- Ti3V3Al2C4 (P3m1), on the lattice of Ti3Ta3Al2C4: PBEsol near-Fermi-level density of states (DOS, window half-width ≈ 0.4 eV) 0.530 states/eV per atom
- Ta<sub>2</sub>MoCo<sub>9</sub> (R3m, No. 160), +0.8% equibiaxial strain in (0001): LDA near-Fermi-level density of states (DOS, window half-width ≈ 0.4 eV) 0.982 states/eV per atom, strain energy E<sub>s</sub> 2.726 meV per atom, ⟨σ<sub>∥</sub>⟩ (tension positive) 4.642 GPa
- HfW<sub>3</sub>S<sub>4</sub>O<sub>4</sub> (Cmmm, No. 65): r2SCAN near-Fermi-level density of states (DOS, window half-width ≈ 0.4 eV) 0.362 states/eV per atom
- WVO<sub>4</sub> (Cmmm, No. 65), AFM, alternating (110) planes: PBE near-Fermi-level density of states (DOS, window half-width ≈ 0.4 eV) 0.472 states/eV per atom, maximum site-projected spin moment 1.614 μB, energy relative to the ferromagnetically initialized configuration -26.03 meV per V atom
- Zr<sub>4</sub>SiC (Imma, No. 74), lattice parameters set to Ti<sub>4</sub>SiC values: PBEsol near-Fermi-level density of states (DOS, window half-width ≈ 0.4 eV) 0.578 states/eV per atom
- W3MoSe2Te6 (Pm), +0.5% biaxial strain in the (001) plane: rVV10 near-Fermi-level density of states (DOS, window half-width ≈ 0.4 eV) 0.299 states/eV per atom
- Pt4S3Se5 (P3m1), +1.5% shear strain between [0001] and [1-100]: MS2 near-Fermi-level density of states (DOS, window half-width ≈ 0.4 eV) 0.158 states/eV per atom
- HfTa<sub>3</sub>Si<sub>4</sub> (Pm, No. 6): LDA near-Fermi-level density of states (DOS, window half-width ≈ 0.4 eV) 0.480 states/eV per atom
- Co<sub>6</sub>HfZr<sub>2</sub>Si<sub>6</sub> (C2/m, No. 12), +1.6% equibiaxial strain in (001): r2SCAN near-Fermi-level density of states (DOS, window half-width ≈ 0.4 eV) 0.534 states/eV per atom, ⟨σ<sub>∥</sub>⟩ (tension positive) 6.148 GPa
- CrNbS<sub>2</sub>O<sub>10</sub> (P4, No. 75): PBEsol (remark: doubtful) near-Fermi-level density of states (DOS, window half-width ≈ 0.4 eV) 0.271 states/eV per atom, DOS spin polarization near E<sub>F</sub> 47.51 %
- Ir5Sn7 (I4mm), +3% uniaxial strain along [001]: LDA (remark: doubtful) near-Fermi-level density of states (DOS, window half-width ≈ 0.4 eV) 0.383 states/eV per atom
- TiNb<sub>2</sub>Mo<sub>3</sub>N<sub>6</sub> (P3m1, No. 156): PBE near-Fermi-level density of states (DOS, window half-width ≈ 0.4 eV) 0.431 states/eV per atom
- TiHf<sub>2</sub>NbO<sub>8</sub> (Pmmm, No. 47): LDA (remark: doubtful) near-Fermi-level density of states (DOS, window half-width ≈ 0.4 eV) 0.297 states/eV per atom
- WRe<sub>3</sub>STe<sub>7</sub> (Pm, No. 6): rev-vdW-DF2 near-Fermi-level density of states (DOS, window half-width ≈ 0.4 eV) 0.435 states/eV per atom
- Pt4Ni2CuAgAl8 (Imm2), +3% biaxial strain in the (001) plane, other dimensions held: r2SCAN near-Fermi-level density of states (DOS, window half-width ≈ 0.4 eV) 0.286 states/eV per atom
- La<sub>2</sub>Zn<sub>17</sub> (R-3m, No. 166), +2.25% strain along [1-100], no Poisson relaxation: PBE near-Fermi-level density of states (DOS, window half-width ≈ 0.4 eV) 0.283 states/eV per atom, strain energy E<sub>s</sub> 3.156 meV per atom, uniaxial stress (+ tensile, − compressive) 2.980 GPa